1. HAuO2 in #31, at p = 10 GPa: PBE density of states within about 0.2 eV of the Fermi level 0.380 states/eV per atom
2. Ni2Ir2SiGe3 in #6, at p = 8 GPa: PBEsol (remark: doubtful: the k-mesh, or the interpolation on it, may be too coarse) density of states within about 0.2 eV of the Fermi level 0.338 states/eV per atom
3. NbTa5N3 in #8, (001) in-plane biaxial strain of -2%: r2SCAN density of states within about 0.2 eV of the Fermi level 0.334 states/eV per atom, mean in-plane stress, positive in tension -10.29 GPa
4. La2TiGaO6 in P4/mmm: PBE density of states within about 0.2 eV of the Fermi level 0.283 states/eV per atom, spin polarisation near the Fermi level 45.97 %, largest spin moment on one atom 0.486 μB
5. PdSeTe in P3m1: PBE+D3(BJ) density of states within about 0.2 eV of the Fermi level 0.446 states/eV per atom, mean Fermi velocity 6.296 10⁵ m/s, Drude plasma energy (mean over directions) 5.436 eV, Drude plasma energy (in the basal plane) 5.687 eV, Drude plasma energy (along c) 4.895 eV, resistivity times mean free path, ρλ (mean over directions) 12.93 10⁻¹⁶ Ω m²
6. WNbCN in #51, -4.5% biaxial strain in (001), no Poisson relaxation: PBE density of states within about 0.2 eV of the Fermi level 0.208 states/eV per atom, energy relative to the unstrained cell 121.4 meV/atom, mean in-plane stress, positive in tension -45.72 GPa
7. Al2CoMn in #123: PBE density of states within about 0.2 eV of the Fermi level 0.436 states/eV per atom, mean Fermi velocity 4.070 10⁵ m/s, spin polarisation near the Fermi level -6.14 %, largest spin moment on one atom 2.273 μB
8. Hg3Se2Te in P-3m1: WC (remark: doubtful) density of states within about 0.2 eV of the Fermi level 0.426 states/eV per atom
9. Ga2AgHf in #123, (001) in-plane biaxial strain of +3%: revTPSS (remark: doubtful) density of states within about 0.2 eV of the Fermi level 0.341 states/eV per atom
10. W3Ti2 in #69: PBE+D3(BJ) density of states within about 0.2 eV of the Fermi level 1.106 states/eV per atom
11. body-centered cubic Ru: WC+SOC density of states within about 0.2 eV of the Fermi level 1.993 states/eV per atom, mean Fermi velocity 3.511 10⁵ m/s
12. GePbCSn in P3m1, +1.5% biaxial strain in the (0001) plane: PBE (remark: doubtful) density of states within about 0.2 eV of the Fermi level 0.236 states/eV per atom, mean Fermi velocity 3.565 10⁵ m/s
13. Rh3MnB2C2 in #187, -1.2% uniaxial strain parallel to [0001]: PW91 density of states within about 0.2 eV of the Fermi level 0.291 states/eV per atom
14. WC-type VN in #187: WC (remark: doubtful) density of states within about 0.2 eV of the Fermi level 0.148 states/eV per atom
15. TiReS3Se in P3m1: PBE+D3(BJ) density of states within about 0.2 eV of the Fermi level 0.656 states/eV per atom, spin polarisation near the Fermi level 46.49 %, largest spin moment on one atom 0.375 μB
16. FeSe in P4/nmm, +1.5% uniaxial strain along [110]: optB88-vdW (remark: doubtful) density of states within about 0.2 eV of the Fermi level 0.787 states/eV per atom, mean Fermi velocity 2.313 10⁵ m/s, uniaxial stress, positive in tension 2.131 GPa
17. AgIn in P-6m2, +2.25% uniaxial strain along [11-20], other dimensions held: LDA+SOC density of states within about 0.2 eV of the Fermi level 0.331 states/eV per atom, mean Fermi velocity 10.72 10⁵ m/s
18. NbPF in #65: PBE density of states within about 0.2 eV of the Fermi level 0.451 states/eV per atom
19. PbCdSSe in Amm2: rev-vdW-DF2 density of states within about 0.2 eV of the Fermi level 0.123 states/eV per atom
20. SnPb in #119, at p = 4 GPa: LDA density of states within about 0.2 eV of the Fermi level 0.525 states/eV per atom, mean Fermi velocity 12.32 10⁵ m/s
21. Ti2CN in #166, at p = 2.5 GPa: optB86b-vdW density of states within about 0.2 eV of the Fermi level 0.325 states/eV per atom, mean Fermi velocity 6.083 10⁵ m/s
22. Al2Cu2Ni in #160: r2SCAN density of states within about 0.2 eV of the Fermi level 0.454 states/eV per atom
23. B2 RuTi, +1.6% biaxial strain in (110), no Poisson relaxation: PBE density of states within about 0.2 eV of the Fermi level 0.278 states/eV per atom, mean Fermi velocity 6.063 10⁵ m/s, energy relative to the unstrained cell 10.88 meV/atom, mean in-plane stress, positive in tension 7.243 GPa
24. GaCsOSe in #25: PBE density of states within about 0.2 eV of the Fermi level 0.201 states/eV per atom, mean Fermi velocity 3.386 10⁵ m/s